Calculated properties

Formula  Symmetry  Functional  Bulk modulus [GPa]
Ca4NiSe5  R-3m  MACE-MPA-0 (machine-learned potential)  51
AuS  Fm-3m  r2SCAN+D3(BJ)  123
LiTiPb2O6  R3  SevenNet-0 (machine-learned potential)  51
AuCdY2  Fm-3m  PET-MAD-S 1.6 (machine-learned potential)  70
GdI3O9  P21/c  r²SCAN  28
AgCo7  Fm-3m  HSE  117
NbPt6Sn  P4/mmm  MACE-MPA-0 (machine-learned potential)  211
Ca3HgO  Pm-3m  optB86b-vdW  55
LaPPd2  Cmmm  MACE-MPA-0 (machine-learned potential)  105
Al2Ba3O9Sc  P-3m1  CHGNet 0.3.0 (machine-learned potential)  114
InPd2Sr  Pmmn  SevenNet-l3i5 (machine-learned potential)  46
Lu6O12Te  R-3  SevenNet-l3i5 (machine-learned potential)  158
Al4Co2Ir3Rh  Amm2  MACE-MPA-0 (machine-learned potential)  208
Sc8Se3Sn4Te  R-3m  GGA-PBEsol  72
C7H3F2As  P21/m  rVV10  10
CGa2Mn2Y2  C2/m  PET-OMat-S (machine-learned potential)  97